Calculated properties

r2SCAN+rVV10 predicts that polar orthorhombic (Pca21) HfO2 with In on 3.12% of the cation sites and Nb on 3.12% of the cation sites (stress-free, one quasi-random Hf30InNbO64 cell) has an effective CN of In of 6.7, an average bond distance of In to its bonded neighbors of 2.196 Å, an effective CN of Hf of 6.8, an average bond distance of Hf to its bonded neighbors of 2.131 Å, an effective CN of Nb of 6.5 and an average bond distance of Nb to its bonded neighbors of 2.045 Å.
r2SCAN+rVV10 predicts that monoclinic P21/c HfO2 with 6.25% cation-site In doping and 1.56% of O sites vacant for charge compensation (in-plane lattice fixed to the polar phase's (001) plane at -2% biaxial strain, most stable orientation of this phase, one Hf30In2O63 special quasirandom structure) has an effective CN of In of 5.9, an average bond distance of In to its bonded neighbors of 2.146 Å, an effective CN of Hf of 6.6, an average bond distance of Hf to its bonded neighbors of 2.106 Å, an effective CN of O of 3.4 and an average bond distance of O to its bonded neighbors of 2.108 Å.
r2SCAN+rVV10 predicts that ZrO2, tetragonal, S.G. P42/nmc, cation sites 3.12% In and 3.12% Ta (fully relaxed Zr30InTaO64 supercell, one special quasi-random structure) has an effective CN of In of 6.1, an average bond distance of In to its bonded neighbors of 2.180 Å, an effective CN of Zr of 6.6, an average bond distance of Zr to its bonded neighbors of 2.153 Å, an effective CN of Ta of 4.6 and an average bond distance of Ta to its bonded neighbors of 1.948 Å.